Crystal, Space group, System, Theory, Remark, Result
Cu5SbTi, P4/mmm, -, DFT (PBEsol), -, lowest optical phonon frequency at Γ (imaginary shown as negative) 77.86 cm⁻¹
Mg2N2Ni, C2/m, +3% (001) biaxial strain, DFT (PBEsol), -, theoretical energy gap 0.00 eV
fergusonite LuNbO4, C2/c, -, r2SCAN meta-GGA, -, mean O NN distance 1.886 Å
ordered PbS0.6Se0.4, Immm, -, HSE06 hybrid DFT, doubtful, effective mass of electrons 0.15 m_0